Simulation summary

Formula, System, Theory, Remark, Result
Ru self-diffusion along the Σ13 (31-40)[0001] symmetric tilt grain boundary in hcp Ru, -, GGA-PBEsol, the same calculation in r2SCAN missed its lab check; may depend on the cell's width, diffusion barrier of the Ru self-interstitial along [5-720] 0.93 eV
amorphous In-Ga-Zn oxide (In:Ga:Zn = 4:2:3), "In atom (with a share of the trapped electrons; neighbours O at 2.13, 2.31, 2.35 and 2.35 Å; nearest metal Zn at 2.99 Å; 1.78 Å from the defect) at an O vacancy (charge 0; the missing O was bonded to 3 In and 1 Zn; nearest metals In at 1.8 Å, Zn at 1.8 Å, In at 2.5 Å, In at 3.1 Å and Zn at 3.6 Å)", r2SCAN ΔSCF, not checked against measurements; a learned potential made the glass, In 3d XPS binding energy shift vs. the mean over In atoms in the defect-free film -0.21 eV
a-InGaZnO (In:Ga:Zn = 5:1:6), "O atom (bonded to 2 In and 2 Zn at 1.99 to 2.19 Å), defect-free, quenched sample 3", LAK on r2SCAN geometries, "such values missed their lab check; a learned potential made the glass; the sign means little, as η is near 1", C_Q(¹⁷O) 3.04 MHz
(110) slab in vacuum with 3 cation layers cleaved from bulk rock-salt ZnO (space group Fm-3m), bare, r2SCAN+rVV10, not checked against measurements, energy of the crystal that it was cut from relative to the bulk wurtzite (P63mc) phase 148.0 meV per cation
c-In2O3, "Nb substitutional on In, C2-symmetric In site, charge +2", HSE, -, separation between the niobium atom and each of its 2 nearest oxygen atoms 1.93 Å; longitudinal force constant ΦL(Nb–O) for the 2 O atoms nearest to Nb 10.3 eV/Å²; niobium–oxygen separation for the 3rd to 4th closest neighbouring oxygen atoms 1.96 Å; Nb–O stretching force constant for the 3rd to 4th nearest O atoms 9.2 eV/Å²; 5th to 6th shortest Nb–O interatomic distance 2.15 Å; bond-stretching force constant k between Nb and its 5th through 6th closest O atoms 1.7 eV/Å²
Ruddlesden-Popper Sr3Ti2O7 with 2 Sr replaced by Ba per 2 formula units, "lowest arrangement found, stress-free, space group I4/mmm, the ideal Ruddlesden-Popper cell's axes a ≤ b", GGA-PBEsol, the same calculation in PBEsol on the r2SCAN+rVV10 structure missed its lab check, aa component of the electronic dielectric tensor 5.66; ε∞ (E ∥ b) 5.66; ε∞ along c 5.33
zinc blende AlSb, Ni in an interstitial position, G₀W₀@r2SCAN + r2SCAN+rVV10 relaxation energies, "a lower state may be missing; spin-orbit coupling matters here, and is left out; less sure for a partly filled d or f shell; not converged with the cell's size; not checked against measurements", (+1/0) CTL above the VBM 0.31 eV
Zn-doped wurtzite Al0.75Sc0.25N with 12.5% cation substitution and compensating N vacancies on 4.17% of N sites, "stress-free, one quasi-random Al30Sc12Zn6N46 cell", LDA, the same calculation in r2SCAN+rVV10 missed its lab check, kt^2 24.3 %